Ru2Mn2ScLuGe4 in C222, no. 21
functional: PBEsol
formation energy per atom: -0.51 eV atom⁻¹

HfZrNi4Si4 in Cmmm, 1 + 1 superlattice
functional: WC
remark: doubtful: it includes the strain energy of another functional's geometry
formation energy per atom: -0.84 eV atom⁻¹

Hg4SrBiAs (mercury strontium bismuth arsenide) in R-3m, no. 166, 2/2 superlattice
functional: PBEsol
formation energy per atom: -0.23 eV atom⁻¹

Pb2CdSnSe2S2 in Pm, 1 + 1 superlattice
functional: MACE-MPA-0 (machine-learned potential)
formation energy per atom: -0.49 eV atom⁻¹

intermetallic Ta6AgAu in P4/mmm, no. 123, 1/1 superlattice
functional: PBEsol
formation energy per atom: 0.07 eV atom⁻¹

Ag4PtAu in P-3m1, 4 + 4 superlattice
functional: SCAN+rVV10
remark: doubtful: it includes the strain energy of another functional's geometry
formation energy per atom: -0.03 eV atom⁻¹

TiNbC (titanium niobium carbide) in P3m1, no. 156, 1/1 superlattice
functional: r2SCAN+SOC
remark: doubtful: it includes the strain energy of another functional's geometry
formation energy per atom: -0.67 eV atom⁻¹

Co2LiGe (cobalt lithium germanide) in Fm-3m, no. 225
functional: HSE06
remark: doubtful: it includes the strain energy of another functional's geometry
formation energy per atom: -0.01 eV atom⁻¹

ordered Cs0.5Na0.5ZnP in P4mm, no. 99
functional: r2SCAN
formation energy per atom: -0.49 eV atom⁻¹

MnOF2 in P4/mmm
functional: SCAN+rVV10
remark: doubtful: it includes the strain energy of another functional's geometry
formation energy per atom: -2.23 eV atom⁻¹

MgSrBa2Se2S2 in P2/m, no. 10, 2/2 superlattice
functional: MACE-MPA-0 (machine-learned potential)
formation energy per atom: -1.79 eV atom⁻¹

Y2CuAgO4 (yttrium copper silver oxide) in P-3m1, no. 164, 2/2 superlattice
functional: PBEsol
formation energy per atom: -2.37 eV atom⁻¹

ordered Hf0.5Zr0.5NiAuSi2 in P-4m2, no. 115, 1/1 superlattice
functional: HSE06
formation energy per atom: -0.52 eV atom⁻¹

Rb2MnBr2Cl2 in I4/mmm, 1 + 1 superlattice
functional: r2SCAN
remark: not the ground state
formation energy per atom: -1.93 eV atom⁻¹

CaMgPb2P4 (calcium magnesium lead phosphide) in I-4, no. 82, 3/3 superlattice
functional: r2SCAN
formation energy per atom: -0.26 eV atom⁻¹

PNBrCl in Cm, no. 8, 1/1 superlattice
functional: MS1
remark: doubtful: it includes the strain energy of another functional's geometry
formation energy per atom: -0.53 eV atom⁻¹